First-principles data

At the r2SCAN level, cubic N1 Nb3 Zn2 (space group P4132, #213) shows a 4d-projected electron count per Nb site in the occupied bands of 4.3, an occupied Nb 4d band centre relative to EF of -2.42 eV, a 3d-projected electron count per Zn site in the occupied bands of 9.9, an occupied Zn 3d band centre relative to EF of -7.31 eV, a 2p-projected electron count per N site in the occupied bands of 4.0 and an occupied N 2p band centre relative to EF of -5.51 eV.
According to r2SCAN, LaAg2In2 (space group I4/mmm) has a 5d-projected electron count per La site in the occupied bands of 2.0, an occupied La 5d band centre relative to EF of -1.67 eV, a 4f-projected electron count per La site in the occupied bands of 0.1, an occupied La 4f band centre relative to EF of -1.24 eV, a 4d-projected electron count per Ag site in the occupied bands of 9.7 and an occupied Ag 4d band centre relative to EF of -4.92 eV.
At the r2SCAN level, monoclinic In2 Ir3 Sn2 (space group C2/m, #12) shows a 5d-projected electron count per Ir site in the occupied bands of 8.1, an occupied Ir 5d band centre relative to EF of -2.79 eV, a 5s-projected electron count per In site in the occupied bands of 1.2, an occupied In 5s band centre relative to EF of -5.92 eV, a 5p-projected electron count per In site in the occupied bands of 1.9 and an occupied In 5p band centre relative to EF of -3.89 eV.
At the r2SCAN level, rhombohedral Bi1 Lu1 O3 (space group R-3, #148) shows a 6p-projected electron count per Bi site in the occupied bands of 1.4, a normalized first moment of the occupied Bi 6p projected density of states about the VBM of -3.82 eV, a 2p-projected electron count per O site in the occupied bands of 5.0 and a normalized first moment of the occupied O 2p projected density of states about the VBM of -2.51 eV.
According to r²SCAN+rVV10, monoclinic Cs1 In1 Se3 Y1 (space group P21/m, #11) has a 4p-projected electron count per Se site in the occupied bands of 4.7 and an occupied Se 4p band centre relative to EF of -1.96 eV.
At the r2SCAN level, monoclinic Gd2 Mo1 O6 (space group C2/c, #15) shows a 2p-projected electron count per O site in the occupied bands of 4.8 and a normalized first moment of the occupied O 2p projected density of states about the VBM of -2.70 eV.
According to r2SCAN, tetragonal F2 O3 Sr2 Ti1 (space group P4/nmm, #129) has a 3d-projected electron count per Ti site in the occupied bands of 2.0, a normalized first moment of the occupied Ti 3d projected density of states about the VBM of -3.26 eV, a 2p-projected electron count per O site in the occupied bands of 5.0, a normalized first moment of the occupied O 2p projected density of states about the VBM of -2.45 eV, a 2p-projected electron count per F site in the occupied bands of 5.8 and a normalized first moment of the occupied F 2p projected density of states about the VBM of -3.97 eV.
According to r2SCAN, Y4Cu3In (space group R-3m) has a 4d-projected electron count per Y site in the occupied bands of 2.2, an occupied Y 4d band centre relative to EF of -1.98 eV, a 3d-projected electron count per Cu site in the occupied bands of 9.7, an occupied Cu 3d band centre relative to EF of -3.09 eV, a 5s-projected electron count per In site in the occupied bands of 1.2 and an occupied In 5s band centre relative to EF of -5.97 eV.
According to r²SCAN+U, gillardite (Cu3Ni(OH)6Cl2) has a 1s-projected electron count per H site in the occupied bands of 0.3, a normalized first moment of the occupied H 1s projected density of states about the VBM of -6.19 eV, a 3p-projected electron count per Cl site in the occupied bands of 5.6 and a normalized first moment of the occupied Cl 3p projected density of states about the VBM of -1.61 eV.
At the r2SCAN level, triclinic Mo1 Pt4 Rh4 (space group P1, #1) shows a 4d-projected electron count per Mo site in the occupied bands of 5.0, an occupied Mo 4d band centre relative to EF of -3.36 eV, a 4d-projected electron count per Rh site in the occupied bands of 8.2, an occupied Rh 4d band centre relative to EF of -2.88 eV, a 5d-projected electron count per Pt site in the occupied bands of 8.8 and an occupied Pt 5d band centre relative to EF of -3.90 eV.
According to r²SCAN+U, cubic Gd2 Mn2 O7 (space group Fd-3m, #227) has a 2p-projected electron count per O site in the occupied bands of 4.9 and a normalized first moment of the occupied O 2p projected density of states about the VBM of -2.43 eV.
According to r2SCAN, hexagonal Co1 In3 La3 Sn2 (space group P-62m, #189) has a 5s-projected electron count per In site in the occupied bands of 1.1, an occupied In 5s band centre relative to EF of -5.70 eV, a 5p-projected electron count per In site in the occupied bands of 2.0, an occupied In 5p band centre relative to EF of -2.73 eV, a 5s-projected electron count per Sn site in the occupied bands of 1.3 and an occupied Sn 5s band centre relative to EF of -7.45 eV.
According to r²SCAN+rVV10, tetragonal Cl6 Ga1 Na1 Th1 (space group P42nm, #102) has a 4s-projected electron count per Ga site in the occupied bands of 1.9, a normalized first moment of the occupied Ga 4s projected density of states about the VBM of -2.25 eV, a 4p-projected electron count per Ga site in the occupied bands of 0.8, a 6d-projected electron count per Th site in the occupied bands of 2.0, a 5f-projected electron count per Th site in the occupied bands of 0.6 and a normalized first moment of the occupied Th 5f projected density of states about the VBM of -2.22 eV.
According to r2SCAN, tetragonal Ir2 La5 Sn1 (space group I4/mcm, #140) has a 5s-projected electron count per Sn site in the occupied bands of 1.4, an occupied Sn 5s band centre relative to EF of -7.10 eV, a 5p-projected electron count per Sn site in the occupied bands of 3.0 and an occupied Sn 5p band centre relative to EF of -1.66 eV.
According to r²SCAN+rVV10, triclinic Cd1 Cl6 Na2 Pd1 (space group P1, #1) has a 4d-projected electron count per Cd site in the occupied bands of 10, a normalized first moment of the occupied Cd 4d projected density of states about the VBM of -7.62 eV, a 4d-projected electron count per Pd site in the occupied bands of 8.8, a normalized first moment of the occupied Pd 4d projected density of states about the VBM of -1.69 eV, a 3p-projected electron count per Cl site in the occupied bands of 5.6 and a normalized first moment of the occupied Cl 3p projected density of states about the VBM of -2.54 eV.
At the r2SCAN level, orthorhombic As1 Ca3 O6 (space group Cmc21, #36) shows a 4s-projected electron count per As site in the occupied bands of 0.5, a normalized first moment of the occupied As 4s projected density of states about the VBM of -8.55 eV, a 4p-projected electron count per As site in the occupied bands of 1.2, a normalized first moment of the occupied As 4p projected density of states about the VBM of -5.07 eV, a 2p-projected electron count per O site in the occupied bands of 5.1 and a normalized first moment of the occupied O 2p projected density of states about the VBM of -2.16 eV.
At the r2SCAN level, tetragonal Ge2 Ni9 S2 (space group I-4m2, #119) shows a 3p-projected electron count per S site in the occupied bands of 4.6 and an occupied S 3p band centre relative to EF of -6.04 eV.
According to r2SCAN, orthorhombic Ca3 Cu1 Pd2 (space group Pnma, #62) has a 4d-projected electron count per Pd site in the occupied bands of 9.7, an occupied Pd 4d band centre relative to EF of -2.87 eV, a 3d-projected electron count per Cu site in the occupied bands of 9.8 and an occupied Cu 3d band centre relative to EF of -2.94 eV.
According to r²SCAN+rVV10, monoclinic C12H8O4 (space group C2/c, #15) has a 2p-projected electron count per C site in the occupied bands of 2.6, a normalized first moment of the occupied C 2p projected density of states about the VBM of -5.28 eV, a 1s-projected electron count per H site in the occupied bands of 0.6, a normalized first moment of the occupied H 1s projected density of states about the VBM of -6.47 eV, a 2p-projected electron count per O site in the occupied bands of 4.6 and a normalized first moment of the occupied O 2p projected density of states about the VBM of -4.72 eV.
At the r2SCAN level, MnAmOTe2 (space group C2/m) shows a 3d-projected electron count per Mn site in the occupied bands of 5.4, an occupied Mn 3d band centre relative to EF of -3.54 eV, a 6d-projected electron count per Am site in the occupied bands of 1.6, an occupied Am 6d band centre relative to EF of -4.54 eV, a 5f-projected electron count per Am site in the occupied bands of 6.5 and an occupied Am 5f band centre relative to EF of -0.67 eV.
According to r²SCAN+U, tetragonal Ba2 O6 U1 Y1 (space group I4/m, #87) has a 5p-projected electron count per Ba site in the occupied bands of 5.9, a normalized first moment of the occupied Ba 5p projected density of states about the VBM of -12.13 eV, a 4d-projected electron count per Y site in the occupied bands of 1.2, a normalized first moment of the occupied Y 4d projected density of states about the VBM of -3.39 eV, a 6d-projected electron count per U site in the occupied bands of 1.6 and a normalized first moment of the occupied U 6d projected density of states about the VBM of -3.82 eV.
According to r2SCAN, monoclinic O8 Ti1 Zn4 Zr1 (space group C2/m, #12) has a 3d-projected electron count per Zn site in the occupied bands of 9.9, a normalized first moment of the occupied Zn 3d projected density of states about the VBM of -4.75 eV, a 4d-projected electron count per Zr site in the occupied bands of 1.8, a normalized first moment of the occupied Zr 4d projected density of states about the VBM of -4.18 eV, a 3d-projected electron count per Ti site in the occupied bands of 1.9 and a normalized first moment of the occupied Ti 3d projected density of states about the VBM of -3.82 eV.
At the r²SCAN+rVV10 level, monoclinic I4 In2 Sr1 (space group C2/m, #12) shows a 5s-projected electron count per In site in the occupied bands of 1.8, a normalized first moment of the occupied In 5s projected density of states about the VBM of -3.01 eV, a 5p-projected electron count per In site in the occupied bands of 1.1, a 5p-projected electron count per I site in the occupied bands of 5.4 and a normalized first moment of the occupied I 5p projected density of states about the VBM of -2.17 eV.
According to r²SCAN+rVV10, CaGe3Cl8 (space group Cm) has a 4s-projected electron count per Ge site in the occupied bands of 1.9, a normalized first moment of the occupied Ge 4s projected density of states about the VBM of -6.08 eV, a 4p-projected electron count per Ge site in the occupied bands of 1.5, a 3p-projected electron count per Cl site in the occupied bands of 5.5 and a normalized first moment of the occupied Cl 3p projected density of states about the VBM of -2.87 eV.